Calculated properties

Formula	Space group	Case	Functional	Remark	Result	experiment
V2W6CN7	P3m1	P substituting for N (site 7 of 7), 4.76% P	DFT-PBEsol	-	D(E) averaged from about 0.4 eV below to about 0.4 eV above EF 0.428 states/eV per atom	-
BaZn₂Sb₂	P4/nmm	(100) surface, 12.6 Å thick layer	PET-OMat-S (machine-learned potential)	-	surface energy σ 0.28 J/m²	-
AgCu₅P	P4/mmm	substitutional tellurium impurity at the phosphorus site (Te_P), 1 out of 4	MACE-MPA-0 (machine-learned potential)	doubtful: it relaxed to a cell whose proportions differ from the given one's by over 8%	ΔE_sub 1.20 eV	-
Mg₂Zn₆Se₃STe₄	Fmm2	-	DFT-r2SCAN	-	formation energy from the elements -0.82 eV/atom	-
AlNbCN	P3m1	neutral antisite nitrogen on the aluminum sublattice (N_Al) (next to 4 C), vs. pure elements, 36 atoms/cell	DFT-PBEsol	-	defect formation enthalpy ΔHf 5.61 eV	-
rhombohedral LaGaO3	R-3c	Ru substituting for Ga, 1 in 8	DFT-r2SCAN	doubtful: the run may have ended in a false, metastable or unconverged electronic or spin state	theoretical width of the largest electronic gap close to EF 2.250 eV; theoretical energy of the lowest unoccupied state relative to the highest occupied state 0.000 eV	undoped LaGaO3 (orthorhombic perovskite, Pnma): band gap 4.4 eV
YRhZn₄	F4̄3m	-	DFT (LDA)	-	mean atomic volume 14.5 Å^3/atom	-
ordered Hf₀.₇₅Zr₀.₂₅C	Pm3̄m	neutral zirconium monovacancy (V_Zr), 32 atoms per supercell	r2SCAN+SOC	doubtful: the cell's symmetry or starting geometry may have kept it from a lower structure	D(E) averaged from about 0.4 eV below to about 0.4 eV above EF 0.228 states/eV per atom	-
LiBaBiI₅Cl	P1	-	DFT-PBEsol	-	crystal density 4.877 g/cm^3; average nearest-neighbour interatomic distance 2.836 Å; length of lattice vector a 7.176 Å; length of lattice vector b 7.352 Å; c 7.500 Å; Cl–neighbour distance averaged over the 3 closest atoms 2.738 Å	-
TiMo₃Se₃Te₅	P1	substitutional antimony impurity at the selenium site (Sb_Se) (next to 1 Mo and 2 Ti), 1 out of 6	vdW-DF-cx	-	D(E) averaged from about 0.4 eV below to about 0.4 eV above EF 0.521 states/eV per atom	-
HfSnS4	P21/m	sheet, 1 layer	DFT-PBEsol	-	electron affinity χ 5.22 eV	-
RbSO₂H	C2/m	substitutional selenium impurity at the oxygen site (Se_O) (site 2 of 3), 1 out of 16	SevenNet-0+D3(BJ) (machine-learned potential)	-	ΔE_sub 3.19 eV	-
half-Heusler TiPtGe	-	substitutional lanthanum impurity at the titanium site (La_Ti), 1 out of 8	mBEEF	doubtful: the moment doesn't fit the electron count, so bands are partly filled on this k-mesh	net spin magnetisation per cell 0.788 Bohr magnetons; maximum spin magnetic moment on a single atom 0.090 Bohr magnetons	-
Ir₂Pt	-	(010)-oriented film, thickness ~12 Å, Co replacing the outermost Ir atoms	DFT-r2SCAN	-	D(E) averaged from about 0.2 eV below to about 0.2 eV above EF 1.105 states/eV per atom; DOS spin polarization near EF 0.22 %; maximum spin magnetic moment on a single atom 2.199 Bohr magnetons	-
chalcopyrite AgGaS2	I-42d	-	mBJ	-	theoretical width of the largest electronic gap close to EF 2.300 eV; theoretical energy of the lowest unoccupied state relative to the highest occupied state 2.300 eV	band gap 2.64 eV (chalcopyrite, 298 K, direct)
Ti3Se3S2Te	Cm	-	vdW-DF-cx	doubtful: it includes the strain energy of another functional's geometry	formation energy from the elements -1.30 eV/atom	-